Simulation summary

At the DFT-LDA level, NbW3Se6Te2 in P-6m2 (+0.8% uniaxial strain along [1-100]) shows a density of states within about 0.4 eV of the Fermi energy of 0.257 states/eV per atom. According to PET-MAD-S 1.6 (machine-learned potential), AgNaZnSiTe4 in I-4 has a lowest optical phonon frequency at Γ (imaginary shown as negative) of 43.28 cm⁻¹. At the HSE06+D3 level, Sb2Te3 in P-3m1 (+2% uniaxial strain along [1-100]) shows a unit cell dimension a of 4.301 Å, a lattice parameter c of 10.51 Å, a mass per unit volume of 6.247 g/cc, a mean nearest-neighbour distance of 3.012 Å, a shortest bond length from Te to its first coordination sphere of 2.977 Å and a largest Te–ligand distance in the first coordination shell of 3.153 Å. As measured, unstrained Sb2Te3 (R-3m) has a density of 6.57 g/cm³. At the r2SCAN meta-GGA level, hexagonal strontium nickelate (at 3 GPa) shows a median optical transition energy E_med of 3.489 eV. At the DFT (PBEsol) level, CoPt2RuGe2 in P-6m2, no. 187 shows a mass per unit volume of 14.00 g/cc, a mean nearest-neighbour distance of 2.499 Å, a unit cell dimension a of 4.184 Å, a lattice parameter c of 5.441 Å and a mean distance d_avg of the 3 nearest atoms from the Ru site of 2.415 Å. According to DFT (PBEsol), Zn4PbS2Te3 in Cm, no. 8 has a harmonic mean of the directional hole effective masses of 0.954 m₀. At the DFT-LDA level, BiScPb2O6 in R-3, no. 148 (+1.5% uniaxial strain along [0001]) shows a calculated band-gap energy of 1.38 eV. According to r2SCAN meta-GGA, LuSb2O4Cl in P4/mmm, no. 123 has an electron effective mass m* of 0.28 m₀. At the DFT-LDA level, Ag2HgBr2I2 in P1 shows a harmonic mean of the directional hole effective masses of 0.382 m₀. According to PBEsol+D3(BJ), Ga2Al2PAs3 in P3m1 has a V/N of 21.8 A^3/atom. According to TPSS, MgCaPH in R-3m, no. 166 (-1% biaxial strain in the (0001) plane) has an electron effective mass m* of 0.52 m₀. According to r2SCAN meta-GGA, tetragonal yttrium dicarbide in I4/mmm, no. 139 (+1.8% shear strain between [100] and [001]) has a density of states within about 0.2 eV of the Fermi energy of 0.243 states/eV per atom, an average electron speed at the Fermi level of 9.615 10⁵ m/s, a strain-induced change in total energy of 0.175 meV per atom and a σ_shear of 0.222 GPa. At the optB88-vdW level, GaInAsSb in P4/mmm, no. 123 (at 0.5 GPa) shows a density of states within about 0.2 eV of the Fermi energy of 0.621 states/eV per atom and an average electron speed at the Fermi level of 7.654 10⁵ m/s. At the DFT (PBEsol) level, Zn2Hg3Mg2Te7 in R3m, no. 160 (-0.75% biaxial strain in the (10-10) plane) shows a V/N of 32.1 A^3/atom. At the PET-OMAD-S (machine-learned potential) level, WLiNa2O3F3 in R3, no. 146 shows a V/N of 12.6 A^3/atom. At the DFT (PBEsol) level, Rh2Sr2GeSi in P4mm, no. 99 (remark: without LO-TO splitting) shows a highest-frequency Γ mode without LO–TO splitting of 353 cm⁻¹. At the r2SCAN meta-GGA level, Mo2AuSe4 in Fd-3m (on the lattice of Cr2AuSe4) shows a density of states within about 0.4 eV of the Fermi energy of 0.423 states/eV per atom, a spin polarization near the Fermi level of 73.02 %, a VRH shear modulus G of 10.94 GPa, a VRH-averaged elastic modulus E of 31.82 GPa, a second-order elastic constant C11 of 121.8 GPa and a second-order elastic constant C12 of 113.4 GPa. According to SevenNet-l3i5 (machine-learned potential), barium indate in P21/c, no. 14 has a compression modulus of 48 GPa. According to DFT (PBEsol), Ga5Ru2Ba in Immm, no. 71 (+1% biaxial strain in the (001) plane) has a density of states within about 0.2 eV of the Fermi energy of 0.640 states/eV per atom, a strain-induced change in total energy of 1.505 meV per atom and an average in-plane normal stress (+ tensile, − compressive) of 1.287 GPa. According to DFT-LDA, Ta2RuCu in P4/mmm, no. 123 has a calculated band-gap energy of 0.00 eV. According to PET-OMat-S (machine-learned potential), CaTeSe2 in P4mm, no. 99 (remark: without LO-TO splitting) has a highest-frequency Γ mode without LO–TO splitting of 138 cm⁻¹. According to HSE06 hybrid DFT, Cs4F3Br in Pmmm, no. 47 has a calculated band-gap energy of 5.74 eV. According to GAM, Mo2WS2Se2Te2 in P3m1, no. 156 (P3m1 order with 8% unlike pairs) (remark: doubtful: it includes the strain energy of another functional's geometry) has a formation energy of -0.16 eV atom⁻¹. According to PET-OMAD-S (machine-learned potential), Sn12Cu2LaSr in I4/mmm, no. 139 (remark: without LO-TO splitting) has a highest-frequency Γ mode without LO–TO splitting of 146 cm⁻¹. At the DFT (PBEsol) level, CeRhNiSnSb in P4/nmm shows a formation energy of -0.70 eV atom⁻¹. At the PET-OMat-S (machine-learned potential) level, CoCr2B2 in Immm, no. 71 shows a compression modulus of 278 GPa. According to rev-vdW-DF2, Mo3TiSe2Te6 in P3m1, no. 156 has a V/N of 24.7 A^3/atom. According to MACE-MPA-0 (machine-learned potential), Al5FeCr4 in P4/mmm, no. 123 has a VRH shear modulus G of 60.47 GPa, a VRH-averaged elastic modulus E of 153.2 GPa, a second-order elastic constant C11 of 138.7 GPa, a second-order elastic constant C12 of 85.76 GPa, a second-order elastic constant C13 of 96.84 GPa and a second-order elastic constant C33 of 152.6 GPa. According to r2SCANh, SrAgAsS4 in I-4 has a calculated band-gap energy of 2.88 eV. According to DFT (PBEsol), Co4TiGe3 in I4/mmm, no. 139 has a lowest optical phonon frequency at Γ (imaginary shown as negative) of 109.8 cm⁻¹. According to N12, ZrTiCo2 in Fm-3m (-2.4% biaxial strain in the (111) plane, other dimensions held) has a net magnetic moment μ of 0.13 μ_B/atom. At the r2SCAN meta-GGA level, Pd3Cr in I4/mmm, no. 139 (at 2.5 GPa) shows a unit cell dimension a of 3.902 Å, a lattice parameter c of 15.38 Å, a mass per unit volume of 10.53 g/cc, a mean nearest-neighbour distance of 2.733 Å, a shortest bond length from Cr to its first coordination sphere of 2.733 Å and a largest Cr–ligand distance in the first coordination shell of 2.759 Å.